1. cubic As1 Ba1 O3 (Fm-3m, no. 225): DFT-PBEsol formation energy from the elements -1.97 eV atom⁻¹
2. ScSn2TaO6 (Amm2): DFT (LDA) (remark: doubtful: it includes the strain energy of another functional's geometry) formation energy from the elements -2.70 eV atom⁻¹
3. tetragonal Ge2 Ir1 Pd1 Sr1 (I-4m2, no. 119): DFT-HSE06 formation energy from the elements -0.71 eV atom⁻¹
4. monoclinic C1 N4 Na4 Si1 (C2/m, no. 12): r²SCAN+SOC (remark: doubtful: it includes the strain energy of another functional's geometry) formation energy from the elements -0.39 eV atom⁻¹